Simulation summary

alpha-Al2O3 (R-3c), Y_Al-Zn_Al pair, minimum-energy configuration at every charge state by HSEsol (remark: the supercell may bias an open shell's anisotropy; not checked against measurements) → dE_f/dε for biaxial strain in the (001) plane, tension positive, q = 0 -536 meV/%, dE_f/dε for uniaxial stress ∥ [100] (ε > 0 in tension, q = 0, min. over orientations) -228 meV/%, dE_f/dε for uniaxial stress ∥ [100] (ε > 0 in tension, q = 0, max. over orientations) -162 meV/%
rutile SnO2 (P4_2/mnm), Fe_Sn, minimum-energy configuration at every charge state by DFT-r2SCAN (remark: the supercell may bias an open shell's anisotropy; not checked against measurements) → sensitivity of the defect formation energy to biaxial tensile strain in the (001) plane, charge state +1, electron chemical potential at the VBM 128 meV/%, strain coefficient of the formation energy for uniaxial stress along [100], tension positive, charge state q = +1, E_F = VBM 26 meV/%
ZrSiO4 (I41/amd), Al on Si's site next to a vacancy of O, in its lowest form at each charge by DFT-HSE06 (remark: the supercell may bias an open shell's anisotropy; not checked against measurements) → sensitivity of the defect formation energy to biaxial tensile strain in the (001) plane, charge state +2, electron chemical potential at the VBM -89 meV/%, rate of change of the formation energy with uniaxial-stress tensile strain along [100], q = +2, Fermi energy at the valence band edge, lowest value over orientations -64 meV/%, upper limit over orientations of the formation energy vs. tensile strain slope, uniaxial stress along [100], charge +2, Fermi energy at the valence band edge -22 meV/%
monoclinic HfO2 (P2_1/c), Ba_Hf-Ta_Hf pair, minimum-energy configuration at every charge state by DFT-r2SCAN (remark: the spin is unsure; the pair may not be bound; the supercell may bias an open shell's anisotropy; not checked against measurements) → sensitivity of the defect formation energy to biaxial tensile strain in the (001) plane, charge state -3, electron chemical potential at the VBM -463 meV/%, strain coefficient of the formation energy for uniaxial stress along [100], tension positive, charge state q = -3, E_F = VBM -254 meV/%
monoclinic ZrO2, Sr_Zr-V_O pair, minimum-energy configuration at every charge state by DFT-HSE06 (remark: the supercell may bias an open shell's anisotropy; not checked against measurements) → sensitivity of the defect formation energy to biaxial tensile strain in the (001) plane, charge state -1, electron chemical potential at the VBM -190 meV/%, strain coefficient of the formation energy for uniaxial stress along [100], tension positive, charge state q = -1, E_F = VBM -68 meV/%
cubic CaF2, La_Ca-La_Ca pair, minimum-energy configuration at every charge state by DD-r2SCAN (remark: the supercell may bias an open shell's anisotropy; not checked against measurements) → lower bound over defect orientations of the formation energy change per unit tensile biaxial strain in the (001) plane, charge +1, Fermi level at VBM -201 meV/%, (dE_f/dε_∥)_max over orientations, (001) biaxial strain, tension positive, q = +1, E_F = E_VBM -151 meV/%, rate of change of the formation energy with uniaxial-stress tensile strain along [110], q = +1, Fermi energy at the valence band edge, lowest value over orientations -58 meV/%, upper limit over orientations of the formation energy vs. tensile strain slope, uniaxial stress along [110], charge +1, Fermi energy at the valence band edge -26 meV/%
hafnon (HfSiO4), Ni_Hf, minimum-energy configuration at every charge state by DD-r2SCAN (remark: the supercell may bias an open shell's anisotropy; not checked against measurements) → sensitivity of the defect formation energy to biaxial tensile strain in the (001) plane, charge state -1, electron chemical potential at the VBM 130 meV/%, rate of change of the formation energy with uniaxial-stress tensile strain along [100], q = -1, Fermi energy at the valence band edge, lowest value over orientations 41 meV/%, upper limit over orientations of the formation energy vs. tensile strain slope, uniaxial stress along [100], charge -1, Fermi energy at the valence band edge 82 meV/%
rhombohedral LaAlO3 (R-3c), Mg_Al-V_O pair, minimum-energy configuration at every charge state by DFT-r2SCAN (remark: rough, as the host's stress is far from linear; the supercell may bias an open shell's anisotropy; not checked against measurements) → dE_f/dε for biaxial strain in the (001) plane, tension positive, q = 0 -93 meV/%, dE_f/dε for uniaxial stress ∥ [100] (ε > 0 in tension, q = 0, min. over orientations) -51 meV/%, dE_f/dε for uniaxial stress ∥ [100] (ε > 0 in tension, q = 0, max. over orientations) 1 meV/%